Computed values

monoclinic Tl2Pb2NpO6 (C2/m) / r²SCAN / calculated E_gap: 1.95 eV
monoclinic FrBaTaS4 (P21/m) / r²SCAN+rVV10 / calculated E_gap: 2.95 eV